DFT results

Task: estimate the optB88-vdW//r2SCAN+rVV10 result for the reaction O-[C3H9Si]* + HfCl4 → O-HfCl3* + [C3H9Si]Cl at a full inhibitor layer of (dimethylamino)trimethylsilane (bound by SiMe3(NMe2) + H* → SiC3H9* + C2H7N; 3.1 per nm²) on OH-covered m-HfO₂(1̄11) (terminal hydroxyls: 2.3 nm⁻², bridging hydroxyls: 2.3 nm⁻²) (1.31 nm² cell) (remark: not checked against measurements).
Answer: reaction energy (from the separated reactants to the separated products) -0.49 eV

Task: estimate the transition-state theory on rev-vdW-DF2//r2SCAN+rVV10 result for the reaction Ru(EtCp)2 → C14H17Ru* + H* (by C-H scission; Ru(EtCp)2 = bis(ethylcyclopentadienyl)ruthenium) at a full inhibitor layer of 1-hexene (bound by BuCHCH2 → C6H11* + ½ H2; 2.7 per nm²) on bare Cu(111) (1.48 nm² cell, gas at 10 Pa) (remark: not checked against measurements; an unconfirmed saddle; with estimated vibrations).
Answer: Arrhenius activation energy of the reaction from the adsorbed state (250 °C) 1.45 eV, log10 of the rate constant of the reaction from the adsorbed state in s⁻¹ (250 °C) -0.1, log10 of the reverse rate constant in s⁻¹ (250 °C) 7.8 and log10 of the reaction probability per collision (250 °C) -12.0

Task: estimate the ωB97M-V//r2SCAN+rVV10 result for the reaction [C6H5O3P]H* + Ru(EtCp)2 → [C6H5O3P]Ru(EtCp)* + EtCpH (Ru(EtCp)2 = bis(ethylcyclopentadienyl)ruthenium) at a full inhibitor layer of phenylphosphonic acid (bound by PhPO3H2 + OH* → PC6H6O3* + H2O; 3.4 per nm²), less one molecule per cell, on amorphous SiO₂ with 4.1 OH/nm² (1.45 nm² cell) (remark: not checked against measurements; one patch of a glass that a learned potential made; the slab has a lower form).
Answer: reaction energy (from the separated reactants to the adsorbed products) 0.39 eV

Q: What does transition-state theory on HSE06-D3(BJ)//r2SCAN+rVV10 give for the reaction RuCpEt(CO)2 → Ru(C5H5)(CO)2* + Et* (RuCpEt(CO)2 = dicarbonyl(cyclopentadienyl)(ethyl)ruthenium) on wurtzite CoO(0001) with 5.7 bridging OH per nm² (a model of native cobalt oxide) (1.40 nm² cell, gas at 10 Pa) (remark: r2SCAN+rVV10 missed its lab check on sticking probabilities; a lower path may exist; the saddle may be that of another motion; with estimated vibrations)?
A: The log10 of the rate constant of the reaction from the adsorbed state in s⁻¹ (250 °C) is -9.4.

Task: estimate the transition-state theory on optB88-vdW//r2SCAN+rVV10 result for the reaction [C2H5S]* + Ru(tmm)(CO)3 → [C2H5S]Ru(tmm)(CO)2* + CO (Ru(tmm)(CO)3 = tricarbonyl(trimethylenemethane)ruthenium) at a full inhibitor layer of diethyl disulfide (bound by Et2S2 → 2 C2H5S*; 2.8 per nm²) on clean TiN(100) surface (1.78 nm² cell, gas at 10 Pa) (remark: not checked against measurements; a higher saddle may lie on the way; from a constrained structure, not a true saddle; its electronic state is in doubt; with estimated vibrations).
Answer: Arrhenius activation energy of the reaction from the adsorbed state (250 °C) 2.50 eV and log10 of the rate constant of the reaction from the adsorbed state in s⁻¹ (250 °C) -12.8

Task: estimate the transition-state theory on r2SCAN+rVV10 result for the reaction O-[C3H9Si]* + MoCl5 → O-MoCl4* + [C3H9Si]Cl at a full inhibitor layer of (dimethylamino)trimethylsilane (bound by SiMe3(NMe2) + H* → SiC3H9* + C2H7N; 2.7 per nm²), less one molecule per cell, on a-MoO₃ surface (4.1 OH nm⁻²) representing the native oxide of molybdenum (1.46 nm² cell, gas at 10 Pa) (remark: not checked against measurements; may be too low, as electrons probably enter the slab's coarsely sampled conduction band; one patch of a glass that a learned potential made; with estimated vibrations).
Answer: log10 of the prefactor of the reaction from the adsorbed state in s⁻¹ (400 °C) 13.2 and log10 of the rate constant of the reaction from the adsorbed state in s⁻¹ (400 °C) -8.9

Task: estimate the transition-state theory on HSE06-D3(BJ)//r2SCAN+rVV10 result for the reaction N-H* + Ru(EtCp)2 → N-Ru(EtCp)* + EtCpH (Ru(EtCp)2 = bis(ethylcyclopentadienyl)ruthenium) at a full inhibitor layer of butanethiol (bound by BuSH + NH2* → C4H9S* + NH3; 3.4 per nm²), less one molecule per cell, on NH₂- and H-passivated Si(100)-(2×1) with one of each on every dimer and the NH₂ groups lined up on a single side of the row (1.18 nm² cell, gas at 10 Pa) (remark: not checked against measurements; crowded by its periodic images; with estimated vibrations).
Answer: log10 of the net rate per site in s⁻¹, ignoring competing reactions (150 °C) -33.6, log10 of the net rate per site in s⁻¹, ignoring competing reactions (250 °C) -27.8 and log10 of the net rate per site in s⁻¹, ignoring competing reactions (350 °C) -23.9

Task: estimate the transition-state theory on optB88-vdW//r2SCAN+rVV10 result for (cyclopentadienyl)tris(dimethylamido)hafnium adsorbed on hydroxylated (0001) face of hexagonal La₂O₃ at an areal OH density of 10.0 nm⁻² (1.20 nm² cell, gas at 10 Pa) (remark: not checked against measurements; includes a rearrangement of the surface; the slab has a lower form; the surface has many forms, and lower ones may exist).
Answer: log10 of the equilibrium fractional coverage by the intact molecule, ignoring reactions (250 °C) -6.5

Task: estimate the transition-state theory on optB88-vdW//r2SCAN+rVV10 result for the reaction HfCl4 → HfCl3* + Cl* at a full inhibitor layer of butanethiol (bound by BuSH → C4H9S* + ½ H2; 7.0 per nm²), less one molecule per cell, on clean (111) facet of Rh (0.99 nm² cell, gas at 10 Pa) (remark: not checked against measurements; from a constrained structure, not a true saddle; its electronic state is in doubt; r2SCAN+rVV10's magnetism here may be an artefact; the final products' energy is unknown; the inhibitors move aside, over an unknown barrier; the reference layer relaxed to a lower form; the top may be a constrained point on the way into the layer; with estimated vibrations).
Answer: log10 of the net rate per site in s⁻¹, ignoring competing reactions (150 °C) -36.2, log10 of the net rate per site in s⁻¹, ignoring competing reactions (250 °C) -29.3 and log10 of the net rate per site in s⁻¹, ignoring competing reactions (350 °C) -24.6

Task: estimate the transition-state theory on optB88-vdW//r2SCAN+rVV10 result for MoCl5 adsorbed on a full inhibitor layer of butanethiol (bound by BuSH → C4H9S* + H*; 4.4 per nm²) on bare (010) surface plane of NiSi (Pnma indexing, shortest cell edge along b) (1.13 nm² cell, gas at 10 Pa) (remark: not checked against measurements; each molecule is taken to wait as the bound ion; the adsorbed precursor is ionized, so this holds only at about one per cell; the slab has a lower form; with estimated vibrations).
Answer: log10 of the equilibrium fractional coverage by the intact molecule, ignoring reactions (400 °C) -1.8

Q: What does rev-vdW-DF2//r2SCAN+rVV10 give for the reaction Ru(tmm)(CO)3 → Ru(tmm)(CO)2* + CO (Ru(tmm)(CO)3 = tricarbonyl(trimethylenemethane)ruthenium) at a full inhibitor layer of aniline (bound by aniline → C6H6N* + H*; 2.7 per nm²), less one molecule per cell, on bare amorphous Al₂O₃ substrate (1.11 nm² cell) (remark: not checked against measurements; one patch of a glass that a learned potential made)?
A: The reaction energy (from the separated reactants to the adsorbed products) is 1.17 eV and the reaction energy (from the separated reactants to the separated products) is 0.88 eV.

Q: What does transition-state theory on rev-vdW-DF2//r2SCAN+rVV10 give for the reaction Ta(NtBu)(NMe2)3 → C10H26N4Ta* + H* (by C-H scission; Ta(NtBu)(NMe2)3 = (tert-butylimido)tris(dimethylamido)tantalum) at a full inhibitor layer of aniline (bound by aniline → C6H6N* + ½ H2; 2.6 per nm²) on clean (110) facet of Mo (1.54 nm² cell, gas at 10 Pa) (remark: not checked against measurements; an unconfirmed saddle; other bonds change too; with estimated vibrations)?
A: The log10 of the net rate per site in s⁻¹, ignoring competing reactions (150 °C) is -17.3, the log10 of the net rate per site in s⁻¹, ignoring competing reactions (250 °C) is -15.2 and the log10 of the net rate per site in s⁻¹, ignoring competing reactions (350 °C) is -13.7.

Task: estimate the rev-vdW-DF2//r2SCAN+rVV10 result for the reaction O-H* + Ru(EtCp)2 → O-Ru(EtCp)* + EtCpH (Ru(EtCp)2 = bis(ethylcyclopentadienyl)ruthenium) at a full inhibitor layer of acetic acid (bound by AcOH + OH* → C2H3O2* + H2O; 3.8 per nm²), less one molecule per cell, on non-crystalline RuO₂ skin on Ru(0001) carrying 3.8 OH groups per nm² (native oxide of ruthenium, modelled) (1.57 nm² cell) (remark: not checked against measurements; its electronic state is in doubt; one patch of a glass that a learned potential made; the reference layer relaxed to a lower form).
Answer: transition-state energy (relative to the separated reactants) 1.36 eV, activation barrier (from the adsorbed state) 2.13 eV, shift of the transition-state energy by the inhibitor (inhibited less uninhibited surface, each at its best site) 0.90 eV, reaction energy (from the separated reactants to the adsorbed products) 0.44 eV and reaction energy (from the separated reactants to the separated products) 1.37 eV

Q: What does optB88-vdW//r2SCAN+rVV10 give for the reaction N-[C6H12BO2]* + Ru(EtCp)2 → N-Ru(EtCp)* + [C6H12BO2]EtCp (Ru(EtCp)2 = bis(ethylcyclopentadienyl)ruthenium) at a full inhibitor layer of pinacolborane (bound by HBpin + H* → BC6H12O2* + H2; 1.7 per nm²) on a-Si₃N₄ with 4.3 NH₂/nm² and 4.3 NH/nm² (1.16 nm² cell) (remark: not checked against measurements; from a constrained structure, not a true saddle; its edge-sharing tetrahedra may be unusually reactive; one patch of a glass that a learned potential made; the slab has a lower form)?
A: The transition-state energy (relative to the separated reactants) is 5.11 eV and the activation barrier (from the adsorbed state) is 6.10 eV.

Task: estimate the r2SCAN+rVV10 result for HfCl4 adsorbed on a full inhibitor layer of butylsilane (bound by SiH3(nBu) → SiC4H11* + ½ H2; 4.7 per nm²) on clean (110) facet of W (1.48 nm² cell).
Answer: shortest distance from the molecule's Hf to an inhibitor's H 2.85 Å, height of the precursor's Hf above the undisturbed layer's top heavy atom 2.6 Å and net Bader charge of the adsorbed molecule 0.00 e

Task: estimate the rev-vdW-DF2//r2SCAN+rVV10 result for the reaction Ru(C5H5)Et(CO)* + H2 → RuHEt(CO)* + CpH on AlN(0001), with NH2 on three in four of the top Al atoms and NH3 on the rest, carrying the product of RuCpEt(CO)2 → Ru(C5H5)Et(CO)* + CO (1.00 nm² cell) (remark: not checked against measurements; other bonds change too; the polar slab has an unscreened field; the precursor's own reaction is doubtful).
Answer: reaction energy (from the separated reactants to the adsorbed products) 0.29 eV and desorption energy of the gaseous product 0.94 eV